- H_O in low-density a-InGaZnO4 (5.24 g/cm³), averaged across sites: HSE06 (relaxed in HSE06) + transition-state theory with r²SCAN prefactors (remark: a learned potential made the glass; not checked against measurements) log10 of the lowest-barrier hop's rate per second (charge +1, H moves among the metals, at 250 °C) 0.8